formula; space group; case; theory; remark; result; observed
NiCuBe2; Fm-3m; -; DFT-r2SCAN; -; "volumetric mass density 6.38 g/cm3; energy relative to the most stable decomposition products 25 meV atom⁻¹; cohesive energy of the solid 4.30 eV/atom; density of states at the Fermi level 0.36 per eV per atom"; -
Zr8Ge8Sb2AsTe5; P1; -; DFT-r2SCAN; -; bulk elastic modulus 93 GPa; -
HgZn2Be2Te5; I-4m2; -; r²SCAN+rVV10; -; ΔHf -0.40 eV/atom; -
Ti2CuAl5; P4/mmm; -; DFT-r2SCAN; -; "shear modulus μ 90 GPa; Young modulus 216 GPa"; -
aluminum nitride; R-3; -; DFT-r2SCAN; -; "volumetric mass density 2.87 g/cm3; energy relative to the most stable decomposition products 220 meV atom⁻¹; cohesive energy of the solid 5.60 eV/atom"; AlN (P63mc): density 3.25 g/cm³ (ceramic), cohesive energy 263.6 kcal/mol, or 5.715 eV per atom
MgZnPtO4; Imma; -; DFT-HSE06; -; net magnetization 0.00 μ_B/atom; -
(0001)-oriented Rh5Ge3 surface; P63/mcm; same facet, different termination; DFT-r2SCAN; -; surface energy σ 1.25 J/m²; -
Ni8Pt8B; I4/mmm; -; DFT-r2SCAN; -; volume per atom 12.7 Å³/atom; -
HgBe2Te3; Pmn21; As on Te's site; a hydrogen-like model (on r²SCAN+rVV10's band mass); a hydrogen-like estimate; "acceptor ionization energy ΔEA from the valence band edge 0.04 eV; deepest defect transition level, from the nearer of the VBM and CBM 0.04 eV"; -
AlIrCl6; C2/c; -; r²SCAN+rVV10; -; "volumetric mass density 3.42 g/cm3; energy relative to the most stable decomposition products 63 meV atom⁻¹; cohesive energy of the solid 3.64 eV/atom"; -
Fe3As; Cmcm; -; DFT-r2SCAN; -; "maximum magnetic moment on an individual atom 2.88 Bohr magnetons; saturation magnetization 1.79 T; magnitude of the spin polarisation of the Fermi-level density of states 15 %; ferromagnetic stabilization energy relative to the lowest competing magnetic order 18 meV per magnetic atom"; -
Fe7AlB6; P-1; -; DFT-r2SCAN; -; "volumetric mass density 6.52 g/cm3; energy relative to the most stable decomposition products 5 meV atom⁻¹; cohesive energy of the solid 5.52 eV/atom; density of states at the Fermi level 0.35 per eV per atom"; -
calcite-type cadmium carbonate; -; start: HSE06; G0W0 from HSE06; -; "min. Eg^dir (G0W0, HSE06 start) 7.08 eV; Eg^dir − Eg (HSE06+G0W0) 0.88 eV"; -
La3O3(O2)2; Cm; -; DFT-r2SCAN; -; ΔHf -2.73 eV/atom; -
NdOI; P4/nmm; -; r²SCAN+rVV10; 4f moments left out; net magnetization 0.00 μ_B/atom; -
AgMg23W7TcO48; P1; -; r²SCANh; -; volumetric mass density 5.74 g/cm3; -